Simulation summary

r²SCAN+rVV10 run on freestanding (011)-oriented ZrO2 thin film 8 cation layers thick, cut from the ferroelectric orthorhombic Pca2_1 phase, ε_biaxial = -3%, 1 OH⁻(ads) on P+ and 1 H⁺(ads) on P− per cell of area 36 Å², polar axis ∥ [001] (remark: not checked against measurements; it may have no barrier to the lower form; only metastable) finished: cation Bader charge averaged over cation layer 1 (layer 1 at the positive polar face) = 2.63 e, cation Bader charge averaged over cation layer 2 (layer 1 at the positive polar face) = 2.65 e, cation Bader charge averaged over cation layer 3 (layer 1 at the positive polar face) = 2.67 e, cation Bader charge averaged over cation layer 4 (layer 1 at the positive polar face) = 2.66 e, cation Bader charge averaged over cation layer 5 (layer 1 at the positive polar face) = 2.68 e, cation Bader charge averaged over cation layer 6 (layer 1 at the positive polar face) = 2.69 e
r²SCAN+rVV10 run on M-phase (P21/c) Hf0.5Zr0.5O2 (010) film with 6 layers of metal ions and vacuum on both sides, strained -1.5% along both in-plane axes, Hf and Zr on alternating atomic planes, nothing adsorbed (remark: not checked against measurements) finished: average Bader charge on the cations of cation plane 1, counting from the surface of higher vacuum energy = 2.61 e, average Bader charge on the cations of cation plane 2, counting from the surface of higher vacuum energy = 2.65 e, average Bader charge on the cations of cation plane 3, counting from the surface of higher vacuum energy = 2.65 e, average Bader charge on the cations of cation plane 4, counting from the surface of higher vacuum energy = 2.65 e, average Bader charge on the cations of cation plane 5, counting from the surface of higher vacuum energy = 2.64 e, average Bader charge on the cations of cation plane 6, counting from the surface of higher vacuum energy = 2.61 e
r²SCAN+rVV10 run on a free-standing (112) film of 5 cation layers cut from tetragonal (P42/nmc) HfO2, indexed on a 3.6 × 3.6 × 5.2 Å cell, bare, held to its symmetry (remark: not checked against measurements; keeps its phase only while its symmetry is held) finished: average net cation charge from Bader analysis in cation layer 1 from the surface, mean of both surfaces = 2.60 e, average net cation charge from Bader analysis in cation layer 2 from the surface, mean of both surfaces = 2.66 e, average net cation charge from Bader analysis in cation layer 3 from the surface, mean of both surfaces = 2.69 e